Calculated properties

* NbNi2Zn (Fm-3m): r2SCAN nearest neighbours (Nb–Ni) 2.56 Å, nearest neighbours (Ni–Zn) 2.56 Å
* tetragonal Ca4Rh2Ag (I4/mmm): r2SCAN bulk modulus 51 GPa
* hexagonal Ca3AuSn3Bi2 (P-62m): r2SCAN+rVV10 states at the Fermi level per eV per atom of its element (Ca 3d) 0.29, states at the Fermi level per eV per atom of its element (Au 5d) 0.12, states at the Fermi level per eV per atom of its element (Sn 5s) 0.11, states at the Fermi level per eV per atom of its element (Sn 5p) 0.49, states at the Fermi level per eV per atom of its element (Bi 6s) 0.040, states at the Fermi level per eV per atom of its element (Bi 6p) 0.43
* orthorhombic Gd2Rh5B4 (Fmmm): r2SCAN nearest neighbours (Rh–B) 2.11 Å, nearest neighbours (Gd–B) 2.96 Å
* ZnAl3 (R-3m): r2SCAN energy of formation 0.02 eV/atom
* monoclinic KCeAgTe3 (P2_1/m): r2SCAN with spin–orbit coupling valence spin splitting 0.00 meV, valence spin splitting coefficient α 0.00 eV Å, conduction spin splitting 0.00 meV, conduction spin splitting coefficient α 0.00 eV Å
* rhombohedral dihafnium nitride (R-3m): r2SCAN reflectance (450 nm) 43 %, reflectance (550 nm) 49 %, reflectance (633 nm) 54 %, reflectance (650 nm) 54 %
* monoclinic TaSbS4 (P2/m), Mössbauer hyperfine parameters of 121Sb: r2SCAN+rVV10 isomer shift against InSb (Sb) -6.07 mm/s, quadrupole coupling (Sb) -1.83 mm/s, field gradient Vzz (Sb) 4.16 ×10²¹ V/m², field gradient's asymmetry (Sb) 0.37
* SnSb2F8 (C2/m): r2SCAN with spin–orbit coupling valence spin splitting 0.00 meV, valence spin splitting coefficient α 0.00 eV Å, conduction spin splitting 0.00 meV, conduction spin splitting coefficient α 0.00 eV Å
* triclinic C8H20Cu4N2O18P4 (P-1): r2SCAN+rVV10 theoretical least direct gap 1.52 eV
* orthorhombic Ca3AgAu3 (Imm2): r2SCAN electrons per atom (filled shells, Ag 4d) 9.9, band centre from the Fermi level (filled shells, Ag 4d) -4.98 eV, electrons per atom (filled shells, Au 5d) 9.8, band centre from the Fermi level (filled shells, Au 5d) -4.67 eV
* tetragonal RbKMg2Bi2 (P4mm): r2SCAN+rVV10 hole mass (in the ab plane) 0.36 m_e, hole mass (along c) 14 m_e
* B2 TiRu (Pm-3m): r2SCAN unscreened plasma energy of free electrons 4.73 eV, lowest plasmon 10.93 eV, sunlight absorbed by an opaque piece 44 %, daylight through a 10 nm film 9 %, mean interband ε2 from 800 to 2500 nm 15
* YZnAl3 (I4mm): r2SCAN wavelength (dip in reflectance) 440 nm, reflectance (dip in reflectance) 57 %
* triclinic C24H44Cu2O10 (P-1): r2SCAN+rVV10 electrons per atom (filled shells, O 2p) 4.6, band centre from the valence band top (filled shells, O 2p) -4.13 eV
* cubic YbIn3 (Pm-3m): r2SCAN electrons per atom (filled shells, In 5p) 1.9, band centre from the Fermi level (filled shells, In 5p) -2.97 eV
* triclinic C13H4BF10NO2S (P-1): r2SCAN+rVV10 electrons per atom (filled shells, C 2p) 2.5, band centre from the valence band top (filled shells, C 2p) -5.38 eV, electrons per atom (filled shells, H 1s) 0.6, band centre from the valence band top (filled shells, H 1s) -5.70 eV, electrons per atom (filled shells, B 2p) 1.6, band centre from the valence band top (filled shells, B 2p) -4.61 eV
* Ca3MnAl3Si2 (P-62m): r2SCAN wavelength (dip in reflectance) 660 nm, reflectance (dip in reflectance) 47 %
* orthorhombic CuMo3O10·H2O (Pnma): r2SCAN theoretical least direct gap 1.31 eV
* tetragonal Ba4SiAs4 (P4_2/nmc): r2SCAN+rVV10 mean Bader basin volume (Ba) 29.8 Å³, mean Bader basin volume (Si) 14.0 Å³, mean Bader basin volume (As) 40.7 Å³
* La2Ni5Pt5 (Pmmm): r2SCAN with spin–orbit coupling magnetic anisotropy constant 0.22 MJ/m³, magnetic anisotropy energy 0.056 meV per magnetic atom, spin magnetisation 0.19 T
* orthorhombic Ba2HgBi2 (Cmc2_1): r2SCAN+rVV10 permittivity at 633 nm (ε1) 15, permittivity at 633 nm (ε2) 17
* NaTl2PuF6 (C2/m): r2SCAN volume 18.0 Å³/atom
* Ir(SH)S (P21/m): HSE06 theoretical band gap 2.32 eV